With r2SCAN+rVV10, we obtain for the band of the symmetric C-H stretch of CH3 bonded to C (the higher in wavenumber of 2 such; one mode per cell) at the reacting site before the step ZnEt* → Zn* + Et* (earlier: ZnEt2 dissociates at its bond to Et) on pristine Ir(111) slab (1.0 nm² cell) (remark: noisy force constants) a Cartesian force constant of the bonded pair projected onto the bond axis of 28.8 eV/Å².
With r2SCAN+rVV10, we obtain for the band of the O-H stretch of hydrogen-bonded OH bonded to Ga and In (one mode per cell) at the reacting site after the step O-AlCl2* + H2O → O-AlCl(OH)* + HCl (earlier: AlCl3 monomer binds at O-H and loses Cl as HCl) on amorphous InGaZnO4 with 6.9 OH per nm² (1.2 nm² cell) (remark: one small patch, and a learned potential made the glass; noisy force constants; the product may have lower forms) a Cartesian force constant of the bonded pair projected onto the bond axis of 37.2 eV/Å².